Formula	Symmetry	Functional	Result
Li2HgZnF8	C2/m	HSE	largest magnitude of the magnetisation integrated over one Hg-centred atomic sphere 0.34 μ_B; largest magnitude of the magnetisation integrated over one Zn-centred atomic sphere 0.26 μ_B; largest magnitude of the magnetisation integrated over one F-centred atomic sphere 0.17 μ_B
PaNpVO6	P-31c	r²SCAN	hole eff. mass (ab plane) 4.0 m_e; hole effective mass along [001] 3.0 m_e
AgCu₃Ca₂P₄	P4̄m2, No. 115	r²SCAN	Ca 3d PDOS at EF (states/eV/Ca atom) 0.15; Cu 3d PDOS at EF (states/eV/Cu atom) 0.21; Ag 4d PDOS at EF (states/eV/Ag atom) 0.15; P 3p PDOS at EF (states/eV/P atom) 0.50
SrMg₂P₂O₈	P3̄, No. 147	r²SCAN	me* 0.52 m_e